trigonal Al2Ga3Y (space group P-3m1, No. 164) was studied in DFT-r2SCAN, where its lattice constant a equals 4.520 Å, its lattice constant c equals 6.262 Å, its density equals 5.276 g/cm³ and its mean distance to the nearest neighbour equals 2.743 Å.
tetragonal CuNi2Zr (space group I-4m2, No. 119) was studied in DFT-r2SCAN, where its lattice constant a equals 3.663 Å, its lattice constant c equals 7.900 Å, its density equals 8.528 g/cm³ and its mean distance to the nearest neighbour equals 2.590 Å.
monoclinic Al2InN4Sc (space group C2/m, No. 12) (+1.6% isotropic strain within the (100) plane) was studied in DFT-r2SCAN, where its lattice constant a equals 10.17 Å, its lattice constant b equals 3.112 Å, its lattice constant c equals 5.344 Å, its density equals 5.381 g/cm³, its mean distance to the nearest neighbour equals 2.130 Å and its shortest distance from In to its first shell of neighbours equals 2.274 Å.
Within DFT-r2SCAN, tetragonal Al3P2Sb (space group I-4m2, No. 119) is found to have a lattice constant a of 4.035 Å, a lattice constant c of 17.09 Å, a density of 3.158 g/cm³, a mean distance to the nearest neighbour of 2.440 Å, a shortest distance from Sb to its first shell of neighbours of 2.607 Å and a longest distance from Sb to its first shell of neighbours of 2.607 Å.
In experiments on InSb (F-43m), a = 6.48 Å (300 K) and the density is 5.77 g/cm³ (300 K). Within DFT-r2SCAN, InSb-I is found to have a lattice constant a of 6.556 Å, a density of 5.576 g/cm³, a mean distance to the nearest neighbour of 2.839 Å and a mean distance from Sb to its 4 nearest neighbours of 2.839 Å.
In experiments on NbN (P-6m2), a = 2.95, c = 2.772 Å (WC type, N-deficient, NbN0.80-NbN0.90). In experiments on NbN (phase not stated), the density is 8.4 g/cm³ (298 K). WC-type NbN (space group P-6m2) was studied in DFT-r2SCAN, where its lattice constant a equals 2.953 Å, its lattice constant c equals 2.877 Å, its density equals 8.173 g/cm³, its mean distance to the nearest neighbour equals 2.230 Å and its mean distance from N to its 6 nearest neighbours equals 2.231 Å.
Experimentally, KNbO3 (perovskite, Amm2) has a = 4.007 Å (on the paper's own axes). Experimentally, unstrained KNbO3 (rhombic, Amm2) has a density of 4.64 g/cm³. KNbO3 (space group Amm2) (+2.4% biaxial strain in the (001) plane) was studied in DFT-r2SCAN, where its lattice constant a equals 4.061 Å, its lattice constant b equals 5.853 Å, its lattice constant c equals 5.666 Å, its density equals 4.439 g/cm³, its mean distance to the nearest neighbour equals 2.076 Å and its shortest distance from K to its first shell of neighbours equals 2.727 Å.
monoclinic AgF6V (space group C2/m, No. 12) (uniaxially strained by +1% along [010]) was studied in DFT-PBEsol, where its lattice constant a equals 9.506 Å, its lattice constant b equals 5.913 Å, its lattice constant c equals 5.492 Å, its density equals 3.565 g/cm³, its mean distance to the nearest neighbour equals 1.862 Å and its shortest distance from F to its first shell of neighbours equals 1.790 Å.
Within DFT-r2SCAN, trigonal InNi2PdSb (space group P3m1, No. 156) (under 7.5 GPa pressure) is found to have a lattice constant a of 4.137 Å, a lattice constant c of 5.251 Å, a density of 9.823 g/cm³, a mean distance to the nearest neighbour of 2.521 Å, a shortest distance from Sb to its first shell of neighbours of 2.399 Å and a longest distance from Sb to its first shell of neighbours of 2.859 Å.
Within DFT-r2SCAN, orthorhombic AlCo2Ti2 (space group Immm, No. 71) is found to have a lattice constant a of 4.052 Å, a lattice constant b of 4.998 Å, a lattice constant c of 6.715 Å, a density of 5.876 g/cm³ and a mean distance to the nearest neighbour of 2.368 Å.
Within DFT-r2SCAN, GaAl2B2As5 (space group R3m) is found to have a lattice constant a of 3.768 Å, a lattice constant c of 46.70 Å, a density of 4.511 g/cm³ and a mean distance to the nearest neighbour of 2.239 Å.
hexagonal AgAl2CuO4 (space group P-6m2, No. 187) was studied in DFT-r2SCAN, where its lattice constant a equals 2.864 Å, its lattice constant c equals 11.78 Å, its density equals 5.745 g/cm³, its mean distance to the nearest neighbour equals 1.916 Å, its shortest distance from Al to its first shell of neighbours equals 1.910 Å and its longest distance from Al to its first shell of neighbours equals 1.912 Å.
rhombohedral CdPb3Se3Te (space group R3m, No. 160) was studied in DFT-HSE06, where its lattice constant a equals 10.20 Å, its lattice constant c equals 8.740 Å, its density equals 6.945 g/cm³ and its mean distance to the nearest neighbour equals 2.746 Å.
Within DFT-r2SCAN, GaBr2I (space group P63/mmc) (-1.5% biaxial strain in the (11-20) plane) is found to have a lattice constant a of 4.675 Å, a lattice constant c of 16.98 Å, a density of 3.590 g/cm³, a mean distance to the nearest neighbour of 2.822 Å, a shortest distance from Ga to its first shell of neighbours of 3.123 Å and a longest distance from Ga to its first shell of neighbours of 3.136 Å.
tetragonal Cl4Rb2Zn (space group I4/mmm, No. 139) was studied in DFT-HSE06, where its lattice constant a equals 5.049 Å, its lattice constant c equals 15.97 Å, its density equals 3.083 g/cm³ and its mean distance to the nearest neighbour equals 2.708 Å.
Within DFT-r2SCAN, trigonal In3Rh2 (space group P-3m1, No. 164) is found to have a lattice constant a of 4.488 Å, a lattice constant c of 5.493 Å, a density of 9.536 g/cm³, a mean distance to the nearest neighbour of 2.723 Å, a shortest distance from In to its first shell of neighbours of 2.719 Å and a longest distance from In to its first shell of neighbours of 3.236 Å.